Calculated properties

With r²SCANh, we obtain for Al₃NP₂ (No. 115) a computed smallest direct gap of 1.262 eV.

With DFT-r2SCAN, we obtain for CdZn3S2Te2 (R3m) a lowest optical phonon at the zone centre (negative if imaginary) of 26.82 cm⁻¹, a lattice thermal conductivity across the c axis at 300 K of 3.322 W/(m K) and a mean lattice thermal conductivity at 300 K with a single isotope of each element of 2.975 W/(m K).

Calculations on Au₃VTe₄ (No. 215) with DFT-PBEsol yield a volume of 30 Å³/atom.

Calculations on TeAt (No. 2) with rVV10 yield a volume of 49 Å³/atom.

Calculations on NbMoS₄ (No. 6) with rVV10 yield a volume of 19 Å³/atom.

With DFT-HSE06, we obtain for Ca2SeH2 (I4/mmm) an elastic Debye temperature of 388.8 K.

Calculations on TiNb (No. 227) with DFT-HSE06 yield a volume of 18 Å³/atom.

Calculations on La₆InAgZn₄ (No. 139) (-2.4% uniaxial strain along [001]) with PET-OMat-S (machine-learned potential) yield a lowest optical phonon at the zone centre (negative if imaginary) of 28.39 cm⁻¹.